formula  system  theory  remark  BE(As 3d5/2) relative to E_vac of the surface prior to adsorption (single-line experimental calibration) [eV]
clean InAs(110) surface  surface As atom (bonded to H and 3 In; 0.4 Å below the adsorbate-free surface's top heavy atom) beside the adsorbed product of the step H2S → SH* + H* (H2S dissociates at a bond to H), θ = 0.64 nm⁻²  r2SCAN ΔSCF on r2SCAN+rVV10 geometries  its lab check passed, but had no case like this; its calibration, in a metal, may not carry over; the product may have lower forms  45.96